Compound	Symmetry	Method	Remark	Net moment [μB per atom]
rhombohedral La2CCl	R-3m, no. 166	r2SCAN	-	0.0
trigonal BiLaI2Cl	P-3m1, no. 164	r2SCAN	-	0.0
orthorhombic Zr2HI3Br3	Amm2, no. 38	optB86b-vdW	-	0.0
tetragonal Rb2FrGeF7	P4/mbm, no. 127	r2SCAN	-	0.0
monoclinic TiHfB2	P21/m, no. 11	r2SCAN	-	0.0
VAs2	C2/m	r2SCAN	-	0.0
RbSb4F13	I4/m	HSE06+D3	-	0.0
rhombohedral Nb2NCl2	R-3m, no. 166	rev-vdW-DF2	-	0.0
orthorhombic In2Mg2Li	Cmcm, no. 63	PBEsol	-	0.0
tetragonal GaTlBr2F2	P4/mmm, no. 123	r2SCAN	-	0.0
orthorhombic VK2O2N	Cmce, no. 64	r2SCAN+rVV10	-	0.0
YRh2B2	I4/mmm	PBE	-	0.0
Ti6RuBi2	P-62m	r2SCAN	-	0.0
Sr(SCN)2	Immm	r2SCAN	-	0.0
cubic MgTlF3	Pm-3m, no. 221	r2SCAN+rVV10	-	0.0
monoclinic ZrLu2F10	C2/m, no. 12	r2SCAN	-	0.0
orthorhombic Rb2TeS2	Imm2, no. 44	r2SCAN+rVV10	-	0.0
rock-salt NdSe	Fm-3m, no. 225	r2SCAN+rVV10	4f moments left out	0.0
trigonal Mg5SrSb4	P-3m1, no. 164	r2SCAN+rVV10	-	0.0
tetragonal PbCdTaSb	P4/nmm, no. 129	r2SCAN	-	0.0
trigonal MnLiSe2	P-3m1, no. 164	r2SCAN	the magnetic order is undecided	1.0
Pd3P2S8	P-3m1	HSE06+D3	-	0.0
cubic FeWSi	F-43m, no. 216	r2SCAN	-	0.0
tetragonal AuAgBr4	P-42c, no. 112	r2SCAN+rVV10	-	0.0
orthorhombic ZnLi4N2	Immm, no. 71	optB86b-vdW	-	0.0
monoclinic GaPN2	Pc, no. 7	HSE06	-	0.0
Cs2KIrBr6	Fm-3m	r2SCAN	-	0.0
monoclinic Sn3BiSe4Br	Cm, no. 8	r2SCAN+rVV10	-	0.0
orthorhombic SnCs2ICl3	Cmc21, no. 36	r2SCAN+rVV10	-	0.0
rhombohedral LiTe3	R-3m, no. 166	optB86b-vdW	-	0.0
orthorhombic TaBiO4	Cmc21, no. 36	r2SCAN	-	0.0
monoclinic ZnRb2Te3	C2/m, no. 12	r2SCAN+rVV10	-	0.0